Calculated properties

DFT-PBEsol predicts that a P-on-S substitution in a sheet of Cu2VS4 (site fraction 1/16) (remark: doubtful) has a work function of 5.83 eV.
DFT (r2SCAN) gives Nb substituting for V in Zr2V3Cr (R-3m) (1 in 12) a lattice constant a of 5.354 Å, a lattice constant c of 11.85 Å, a mean distance from the doped site to its 12 nearest neighbours of 2.859 Å and a change in volume per atom of 1.413 %.
vdW-DF3-opt2 gives the SrCaZnAs2(010) surface (Cmc21) (8.2 Å slab) an ionization energy of 2.88 eV.
SevenNet-l3i5 (machine-learned potential) gives a neutral O vacancy (site 1 of 2) in BaSr7Ti8O24 (Pm-3m) (40-atom cell, from the pure elements) a defect formation energy of 4.95 eV.
DFT-PBEsol predicts that a neutral V vacancy (next to 2 Ru and 6 V) in V7Ru (Im-3m) (32-atom cell) has a density of states within about 0.4 eV of the Fermi level of 1.254 states/eV per atom.
DD-RSH-CAM gives a neutral N-site vacancy in KC2N2I (C2/m) (24-atom simulation cell) a computed gap between filled and empty levels of 4.217 eV, a net spin moment of the cell of 1 μB and a largest spin moment on one atom of 0.637 μB.
DFT-PBEsol gives Sc2Co3Ga (P63/mmc) a density of states within about 0.4 eV of the Fermi level of 1.237 states/eV per atom, a shear modulus (Hill average) of 64.40 GPa, a Young's modulus (Hill average) of 169.9 GPa, an elastic constant C11 of 268.0 GPa, an elastic constant C12 of 96.82 GPa and an elastic constant C13 of 103.1 GPa.
hybrid DFT (HSE06) gives ZrMnZn3Cu (R3m) a net moment of 0.34 μB/atom.